Calculated properties

* trigonal HfNb3V2N6 (P3m1): r2SCAN electronic DOS in a window of about ±0.4 eV centered on the Fermi energy 0.308 states/eV per atom
* tetragonal Ti2PdSi2 (P4/mbm), neutral antisite Si on the Pd sublattice (Si_Pd), 30-atom simulation cell: PBEsol electronic DOS in a window of about ±0.4 eV centered on the Fermi energy 0.615 states/eV per atom
* antiperovskite Co3ZnC, Cd dopant on a Zn site (Cd_Zn), dopant: Cd, 25%: PBEsol electronic DOS in a window of about ±0.4 eV centered on the Fermi energy 1.015 states/eV per atom, near-EF spin polarization -27.52 %, net magnetic moment of the simulation cell (spin only) 4.114 Bohr magnetons, largest atomic spin magnetic moment 0.372 Bohr magnetons
* orthorhombic WAlO4 (Cmmm): vdW-DF-C09 electronic DOS in a window of about ±0.4 eV centered on the Fermi energy 0.197 states/eV per atom